Simulation summary

CdMgS2 [P3m1] by HSE06@PBE → calculated minimum direct band gap 2.969 eV
BiSbSe3(100) surface [No. 62], 17.4 Å thick film by HSE06@PBE → calculated minimum direct band gap 1.495 eV
S4SnZr, (110) slab, slab thickness ca. 8 Å, Miller indices {100} in the underlying cubic lattice, Te substitution at the outermost S positions by HSE06@PBE → calculated minimum direct band gap 1.085 eV
WZ gallium arsenide(11-20) surface, 8.0 Å thick film by HSE06@PBE → calculated minimum direct band gap 2.177 eV [measured: bulk GaAs (zincblende, F-43m): band gap 1.43 eV]
GeO4Ti [No. 65] by LDA+U → calculated minimum direct band gap 1.419 eV
CdTe3Zn2(11-20) surface [No. 156], 8.9 Å thick film by PBEsol → calculated minimum direct band gap 1.594 eV
MgZnBr4 [C2/m], sheet, 3 layers by GLLB-SC → calculated minimum direct band gap 5.521 eV
Ge6S3Se5Sn2 [No. 6], 2D form, 2-layer by HSE06@PBE → calculated minimum direct band gap 1.427 eV